DFT results

Task: estimate the DFT-HSE06 result for a S–N defect pair (S(O)–N(O)) in ZnO (charge 0, spin 1/2, about Cs symmetry, nucleus: Zn with 1 N at 1.97 Å and 3 O at 2.00 Å, 1.97 Å from the atom with the most spin) (remark: the isotropic part lacks core polarization).
Answer: principal ⁶⁷Zn hyperfine value (smallest in size) -10.1 MHz, principal ⁶⁷Zn hyperfine value (middle in size) -17.5 MHz and principal ⁶⁷Zn hyperfine value (largest in size) -18.6 MHz